First-principles data

crystal  space group  case  functional  remark  result
Co1 Fe6 W1  Fmmm  -  LDA  doubtful  average volume per atom 10.4 Å³ per atom
Au1 Cu2 Pd6 Sn3  Pmmm  -  BEEF-vdW  -  heat of formation -0.35 eV per atom
Ag2 Li7 Mg5 Ni4  Cm  biaxially strained by -1% in the (001) plane  HSEsol  -  density of electronic states g(E) within roughly 0.4 eV on either side of the Fermi level 0.314 states/eV per atom
In1 O1  P4$_1$2$_1$2  -  PBEsol  -  effective mass of electrons 0.62 m_0